{"formula": "an adlayer of atomic I on Si-terminated PtSi(011) (axes b < a < c)", "case": "1.58 nm² cell", "xc": "optB88-vdW//rev-vdW-DF2", "remark": "not checked against measurements", "average formation energy per adsorbate at a coverage of 7.6 nm⁻², relative to gas-phase I2 [eV]": -1.21, "average formation energy per adsorbate at a coverage of 10.1 nm⁻², relative to gas-phase I2 [eV]": -0.76}
{"formula": "cyclo[C(CHCH3)CHCHCHCH] surface species on iridium (111)", "xc": "detailed balance with unit sticking on r2SCAN+rVV10//rev-vdW-DF2", "remark": "the same calculation in rev-vdW-DF2 missed its lab check on binding energies", "base-10 logarithm of the desorption rate constant in s⁻¹ at 200 °C": -25.1, "base-10 logarithm of the desorption rate constant in s⁻¹ at 300 °C": -17.3, "base-10 logarithm of the desorption rate constant in s⁻¹ at 400 °C": -11.8}